Crystal, Symmetry, System, Functional, "Nearest-neighbour Pd–C distance, charge state -1 [Å]", Displacement of Pd from the lattice site in charge state -1 [Å], "Nearest-neighbour Pd–C distance, charge state -2 [Å]", Displacement of Pd from the lattice site in charge state -2 [Å]
4H-SiC, P63mc, "palladium incorporated on the silicon sublattice (Pd_{Si}), on the 2b site with 4 C neighbours at a mean 1.89 Å", hybrid DFT (HSE06), 2.07, 0.01, 2.09, 0.03